First-principles data

| formula | system | method | remark | result |
|---|---|---|---|---|
| O vacancy near the interface of an amorphous SiO2 layer on a MoS2 monolayer | site in the amorphous SiO2 film, 3.2 Å off interface 2, CN = 2 (Si) | HISS | one site in one model; one charge is only metastable; not converged with the cell's size; the same calculation in HSE06 missed its lab check | transition level above valence band of monolayer MoS2 (+2/+1) -0.06 eV; transition level above valence band of monolayer MoS2 (+2/0) -0.51 eV |
| extra hydrogen atom in an interstitial position near the boundary between Al2O3 (amorphous) and MoS2 (monolayer) | 0.4 Å into the monolayer MoS2 from interface 2, bonded to 1 S at charge +1, bonded to 1 S at charge -1 | r²SCAN+rVV10 | one site in one model; the same calculation in HSE06 missed its lab check | transition level above valence band of monolayer MoS2 (+1/0) 1.34 eV; transition level above valence band of monolayer MoS2 (0/-1) 1.53 eV |